Simulation summary

clean (0001) facet of Ru, reaction Ta(NMe2)5 → Ta(NMe2)4* + NMe2* (Ta(NMe2)5 = pentakis(dimethylamido)tantalum) at a full inhibitor layer of bis(dimethylamino)dimethylsilane (bound by SiMe2(NMe2)2 → SiC6H17N2* + ½ H2; 1.9 per nm²), A = 1.57 nm² per cell by r2SCAN+rVV10 (remark: an unconfirmed saddle; the inhibitors move aside, over an unknown barrier) => reacting Ta-N distance at the transition state 3.17 Å, reacting N-Ru distance at the transition state 3.62 Å